- Be2Si (space group Fm-3m): vdW-DF2 density of states within about 0.2 eV of the Fermi level 0.126 states/eV per atom
- LaAgCdSb2 (space group P3m1): hybrid DFT (HSE06) density 6.973 g/cm³, mean distance to the nearest neighbour 2.927 Å, lattice constant a 4.692 Å, lattice constant c 7.529 Å, mean distance from the Sb site to its 7 nearest neighbours 3.050 Å